Computed values

Compound; Symmetry; Theory; Result
K2TlNpS4; P2/m; r2SCAN+rVV10; "electron density of states mass 6.1 m_e; effective density of conduction states at 300 K 3.8e+20 per cm³; distance to the next conduction band of its spin 0.17 eV; hole mass 1.4 m_e; hole density of states mass 2.5 m_e; effective density of valence states at 300 K 1e+20 per cm³"
NdCuIn; P-62m; r2SCAN meta-GGA; "shear modulus 26.6 GPa; Young's modulus 71.4 GPa; Poisson ratio 0.34; density 7.96 g/cm³; hydrostatic bulk modulus 74.2 GPa; universal anisotropy index 4.9"
YCu2Ga; P63/mmc; r2SCAN meta-GGA; "states at the Fermi level per eV per atom of its element (Y 4d) 1.06; states at the Fermi level per eV per atom of its element (Cu 3d) 0.14; states at the Fermi level per eV per atom of its element (Ga 4s) 0.024; states at the Fermi level per eV per atom of its element (Ga 4p) 0.59"
CrSn2O5; P-1; r2SCAN+U; "nearest neighbours (Sn–O) 2.00 Å; nearest neighbours (Cr–O) 2.04 Å"
Cr2O5; P-1; r2SCAN+U+rVV10 shifted to the HSE06 gap; "refractive index at long wavelengths 2.31; electronic permittivity 5.34; refractive index at 589 nm 2.53; birefringence at long wavelengths 0.232; birefringence at 589 nm 0.281; onset of direct absorption at 1 per μm 2.40 eV"
CsTaCl2F4; P42/mcm; r2SCAN shifted to the HSE06 gap; "onset of direct absorption at 1 per μm 5.80 eV; theoretical onset above band gap 0.05 eV; onset of direct absorption at 10 per μm 5.83 eV; direct absorption at 589 nm 0.00 per μm; efficiency of an ideal solar cell 0.5 μm thick by direct absorption 0.0 %"
RbCmS2; P63/mmc; r2SCAN+rVV10; "electrons per atom (filled shells, Rb 4p) 6.0; band centre from the valence band top (filled shells, Rb 4p) -10.30 eV; electrons per atom (filled shells, Cm 6d) 1.8; electrons per atom (filled shells, Cm 5f) 7.1; band centre from the valence band top (filled shells, Cm 5f) -2.02 eV; electrons per atom (filled shells, S 3p) 4.8"
CoNiPt2; P4/mmm; r2SCAN meta-GGA; volume 13.3 Å³/atom
Sc2InSe; R3m; r2SCAN meta-GGA; "reflectance (450 nm) 41 %; reflectance (550 nm) 49 %; reflectance (633 nm) 51 %; reflectance (650 nm) 51 %"
La4Sb3Se; P2/c; r2SCAN+rVV10; "band centre from the Fermi level (filled shells, Sb 5p) -2.28 eV; electrons per atom (filled shells, Se 4p) 4.6; band centre from the Fermi level (filled shells, Se 4p) -4.05 eV"
SrNi4P6; C2/c; r2SCAN meta-GGA; mean electron effective mass 0.33 m_e
Au4In2Ga; Cmcm; r2SCAN meta-GGA; "absorption of a small sphere in water (400 to 700 nm) 15 μm²/μm³; absorption of a small sphere in water (700 to 1350 nm) 2.7 μm²/μm³"
bismuth platinate; Fd-3m; r2SCAN meta-GGA; distance to the next valence band 0.00 eV
AlRhNpO6; P42nm; r2SCAN+U; net magnetic moment 0.00 μB/atom
La7Co2Zn2; Cmmm; r2SCAN meta-GGA; "states at the Fermi level per eV per atom of its element (La 5d) 1.13; states at the Fermi level per eV per atom of its element (La 4f) 0.12; states at the Fermi level per eV per atom of its element (Co 3d) 0.48; states at the Fermi level per eV per atom of its element (Zn 3d) 0.013"
Au5Al; Cmmm; r2SCAN meta-GGA; "interband ε2 (3 eV) 8.4; interband ε2 (5 eV) 5.3"
Cs3US4; Cmmm; r2SCAN+rVV10 shifted to the HSE06 gap; "theoretical onset above band gap 0.43 eV; onset of direct absorption at 10 per μm 3.24 eV; direct absorption at 589 nm 0.00 per μm; efficiency of an ideal solar cell 0.5 μm thick by direct absorption 8.1 %"
ordered Ba0.5Ca0.5AgZn; P-3m1; r2SCAN meta-GGA; "mean Bader basin volume (Ba) 30.7 Å³; mean Bader basin volume (Ca) 14.1 Å³; mean Bader basin volume (Ag) 30.1 Å³; mean Bader basin volume (Zn) 23.9 Å³"
BaPdPtZn; R3m; r2SCAN meta-GGA; resistivity times mean free path along worst axis 34.5 ×10⁻¹⁶ Ω m²
Pt2AgB; R-3m; r2SCAN meta-GGA; "mean Bader charge (Pt) -0.29 e; mean Bader charge (Ag) 0.14 e; mean Bader charge (B) 0.45 e"
Na4TiSe4; C2/c; r2SCAN+rVV10; "mean Bader basin volume (Na) 10.0 Å³; mean Bader basin volume (Ti) 11.1 Å³; mean Bader basin volume (Se) 43.1 Å³"
TaCrMn; Imma; r2SCAN meta-GGA; resistivity times mean free path along worst axis 15.9 ×10⁻¹⁶ Ω m²
RbTeSe; C2; r2SCAN+rVV10; mean electron effective mass 0.51 m_e
Nb4InSiC2; P-6m2; r2SCAN meta-GGA; formation energy -0.56 eV/atom